According to r²SCAN on r²SCAN+rVV10 geometries, intact adsorbed RuO4 on clean Pd(111) (coverage 0.95 per nm²) has a post-adsorption work function φ of 5.94 eV.